Simulation summary

At the r2SCAN+rVV10 level, tetragonal Ca4Sb2O (001)/tetragonal SnO2 (100), lattice match 3 shows a work of separation W_sep of 0.995 J/m2, a minimum interfacial distance of 2.26 Å and an interfacial dipole shift of -1.45 eV. At the r2SCAN+rVV10 level, matlockite-type CaHBr (001)/cubic Si (100) shows a work of separation W_sep of 0.310 J/m2, a minimum interfacial distance of 3.63 Å and an interfacial dipole shift of 0.0758 eV. At the r2SCAN+rVV10 level, α-W (100)/ferroelectric orthorhombic HfO2 (100) (remark: this method failed a lab check: work of separation) shows a work of separation W_sep of 2.85 J/m2. According to r2SCAN+rVV10, hexagonal YSi2 (11-20)/SnSe (100) (Pnma) (remark: this method failed a lab check: work of separation) has a work of separation W_sep of 0.613 J/m2. According to r2SCAN+rVV10, face-centered cubic Ag (100)/cubic antiperovskite K3OI (100) (remark: this method failed a lab check: work of separation) has a work of separation W_sep of 0.802 J/m2. At the r2SCAN+rVV10 level, orthorhombic Pd3B (010)/hexagonal Ru (10-11), lattice match 2 shows a work of separation W_sep of 3.96 J/m2, a minimum interfacial distance of 2.64 Å and a Φ(Pd3B) − Φ(Ru) of -0.648 eV. At the r2SCAN+rVV10 level, tetragonal Ba3In2O6 (001)/tetragonal HgCdTe2 (001) [zincblende (100)] shows a work of separation W_sep of 0.405 J/m2, a minimum interfacial distance of 2.38 Å and an interfacial dipole shift of -1.30 eV. According to r2SCAN+rVV10, cubic YPd3 (100)/fcc Cu (100) has a work of separation W_sep of 3.54 J/m2, a minimum interfacial distance of 2.50 Å and a Φ(YPd3) − Φ(Cu) of 0.274 eV.